Simulation summary

Compound	Symmetry	Theory	Energy of formation [eV per atom]
Hg3BeS4	No. 121	PET-OMat-S (machine-learned potential)	-0.33